Calculated properties

Q: What does r2SCAN+rVV10 give for HfCl4 adsorbed on a full inhibitor layer of bis(dimethylamino)dimethylsilane (bound by SiMe2(NMe2)2 → SiC6H17N2* + ½ H2; 1.9 per nm²), less one molecule per cell, on bare Ru(0001) (1.57 nm² cell) (remark: not checked against measurements)?
A: The molecular adsorption energy (negative if bound) is -3.17 eV.

Q: What does HSE give for the Mg_Ga-V_O complex in β-Ga2O3 (charge 0, spin 1/2, on the O site with 3 Ga at a mean 1.91 Å and the Ga site with 6 O at a mean 2.00 Å, about C1 symmetry, nucleus: Ga with 3 O at 1.84 to 1.87 Å, with the most spin) (remark: this charge is never the stable one)?
A: The quadrupole coupling eQVzz/h of ⁶⁹Ga is 18.6 MHz, the field-gradient asymmetry η is 0.56, the net spin on the atom (in its Voronoi cell) is 0.482 electrons, the net s spin on the atom (in its PAW sphere) is 0.126 electrons, the net p spin on the atom (in its PAW sphere) is 0.124 electrons and the net d spin on the atom (in its PAW sphere) is 0.007 electrons.